DFT results

r2SCAN+rVV10 predicts that the band of the O-H stretch of OH bonded to Hf (the highest in wavenumber of 3 such; one mode per cell) at the reacting site before the step Hf-O-H* + SiH(NMe2)3 → Hf-O-SiH(NMe2)2* + HNMe2 (earlier: HfCl4 binds at O-H and loses Cl as HCl, then H2O replaces the grafted group's Cl with OH, releasing HCl (three times)) on hydroxylated (101) face of α-cristobalite SiO2 with 4.9 OH nm⁻² present as single silanols (1.6 nm² per periodic cell) (remark: not checked against measurements) has an IR intensity per cell with the field normal to the surface of 100 km/mol.